LAK gives Rh_Pt^0 in RuRhPtAl3 (Amm2, no. 38) (24 atoms per supercell, pure elements as reference) (remark: doubtful: it includes the strain energy of another functional's geometry) a defect formation energy of -0.2 eV.